Calculated properties

formula  space group  functional  calculated band gap [eV]
PaBC  I41/amd  DFT-r2SCAN  0.00